First-principles data

amorphous SiO2 surface with an OH density of 4.1 nm⁻², reaction CHO2* + H2O → HCOOH + OH* at a full inhibitor layer of HCOOH (bound by HCOOH + OH* → CHO2* + H2O; 4.1 per nm²), 1.45 nm² supercell by r2SCAN+rVV10 (remark: this method missed its lab check on layers' densities and losses; one patch of a glass that a learned potential made; the reference surface relaxed to a lower form; the slab has a lower form) => activation barrier (from the adsorbed state) 0.22 eV, transition-state energy (relative to the separated reactants) -0.33 eV, reaction energy (from the separated reactants to the adsorbed products) -0.84 eV, reaction energy (from the separated reactants to the separated products) -0.29 eV, desorption energy of the gaseous product 0.54 eV